DFT results

| Formula | Symmetry | Functional | Result |
|---|---|---|---|
| monoclinic Sr2InNbO6 | P2_1/c | r2SCAN with spin–orbit coupling | energy separation of the spin-split valence bands 0.00 meV; spin-splitting parameter α of the valence band 0.00 eV Å; conduction-electron spin splitting 0.00 meV; spin-splitting coefficient αCB 0.00 eV Å |
| tetragonal AgGaGeSe4 | I-4 | r2SCAN with spin–orbit coupling | energy separation of the spin-split valence bands 0.00 meV; conduction-electron spin splitting 0.00 meV |